Calculated properties

Task: estimate the PET-MAD-S 1.6 (machine-learned potential) result for orthorhombic Be₂Cd₃SSe₄ in Imm2.
Answer: shear modulus (Hill average) 25.50 GPa, Young's modulus (Hill average) 66.59 GPa, Poisson's ratio (Hill average) 0.306, longitudinal speed of sound in a polycrystal 4.229 km/s, transverse speed of sound in a polycrystal 2.237 km/s and elastic Debye temperature 262.1 K

Q: What does MACE-MPA-0 (machine-learned potential) give for K2TeSe3 in Cc?
A: The shear modulus (Hill average) is 5.40 GPa, the Young's modulus (Hill average) is 13.65 GPa, the Poisson's ratio (Hill average) is 0.263, the longitudinal speed of sound in a polycrystal is 2.237 km/s, the transverse speed of sound in a polycrystal is 1.268 km/s and the elastic Debye temperature is 126.6 K.

Task: estimate the SevenNet-0 (machine-learned potential) result for Y4P3Se in I4/mmm.
Answer: shear modulus (Hill average) 44.51 GPa, Young's modulus (Hill average) 113.8 GPa, elastic constant C11 179.4 GPa, elastic constant C12 39.71 GPa, elastic constant C13 38.67 GPa and elastic constant C33 179.0 GPa

Q: What does PBEsol give for tetragonal ReAlSn in P4/nmm?
A: The shear modulus (Hill average) is 110.6 GPa, the Young's modulus (Hill average) is 271.5 GPa, the elastic constant C11 is 284.6 GPa, the elastic constant C12 is 119.3 GPa, the elastic constant C13 is 113.0 GPa and the elastic constant C33 is 239.0 GPa.

Task: estimate the PET-OMat-S (machine-learned potential) result for tetragonal ScNb₂Al in P4/mmm.
Answer: shear modulus (Hill average) 28.25 GPa, Young's modulus (Hill average) 78.38 GPa, elastic constant C11 131.4 GPa, elastic constant C12 130.2 GPa, elastic constant C13 89.52 GPa and elastic constant C33 159.5 GPa

Task: estimate the PBEsol result for tetragonal RbLiSe in P4/nmm.
Answer: shear modulus (Hill average) 14.34 GPa, Young's modulus (Hill average) 35.87 GPa, elastic constant C11 47.63 GPa, elastic constant C12 10.78 GPa and elastic constant C13 15.97 GPa

Q: What does PET-OMat-S (machine-learned potential) give for rhombohedral BaSrZnGe in R3m?
A: The shear modulus (Hill average) is 7.60 GPa, the Young's modulus (Hill average) is 20.35 GPa, the elastic constant C11 is 56.79 GPa, the elastic constant C12 is 9.03 GPa, the elastic constant C13 is 7.90 GPa and the elastic constant C33 is 32.56 GPa.

Task: estimate the PET-OMat-S (machine-learned potential) result for orthorhombic In₄GaAsBi₄ in Imm2.
Answer: shear modulus (Hill average) 15.55 GPa, Young's modulus (Hill average) 40.36 GPa, Poisson's ratio (Hill average) 0.298, longitudinal speed of sound in a polycrystal 2.881 km/s, transverse speed of sound in a polycrystal 1.546 km/s and elastic Debye temperature 154.6 K